Computed values

* O interstitial in an amorphous Ga-Zn mixed oxide (Ga:Zn = 5:1 by moles of metal), peroxide dumbbell when relaxed at charge 0, O–Ga bonds of 1.94/2.03 Å at one end and 1.91/2.08 Å at the other, εF at CBM, vs. ½O2: HISS (remark: a learned potential made the glass; not checked against measurements, and a related check on crystals missed; a single hole may be bound too weakly; one site in one model; a lower form of another sort isn't counted) charged-state formation energy (q = -1) -0.51 eV
* the reaction 2 RuAl(s) + Al(CH3CH(CH2)CH3)3(g) → Ru2Al3(s) + 21/4 C(s) + 27/4 CH4(g): rev-vdW-DF2 (remark: this method missed its lab check, putting depositions too far uphill) electronic energy of reaction -3.47 eV, Gibbs free energy of reaction at 200 °C and 1 bar partial pressure of each gas -7.30 eV, Gibbs free energy of reaction at 300 °C and 1 bar partial pressure of each gas -8.00 eV, Gibbs free energy of reaction at 400 °C and 1 bar partial pressure of each gas -8.69 eV